Calculated properties

crystal, symmetry, system, functional, mean density of states in a window of roughly ±0.2 eV centred on EF [states/eV per atom]
MgCuSe2, Pmn21, -, DFT-PBEsol, 0.634
(100)-oriented Cu2Pd5 surface, No. 12, 5.5 Å film, WC, 1.457
PtCuAl3, P3m1, "(11-20) surface, 8.5 Å film", DFT-PBE, 0.293
white tin (Sn), -, "(100) slab, 11.6 Å film", PBE+SOC, 0.529